Simulation summary

1. tetragonal ordered Mg0.8Cd0.2Te (I-4m2, No. 119): r2SCAN theoretical band gap 2.52 eV
2. ScTl2InCl6 (R3): PET-OMat-S (machine-learned potential) enthalpy of formation -1.62 eV atom⁻¹
3. cubic Al1 N1 (Fm-3m, No. 225), -1.2% equibiaxial strain in (001): MEAM (force field) strain-induced change in total energy 4.302 meV/atom, mean in-plane normal stress in the tension-positive convention -6.915 GPa
4. monoclinic As2 Ba1 O8 Ti1 (C2/m, No. 12): PBEsol theoretical band gap 2.55 eV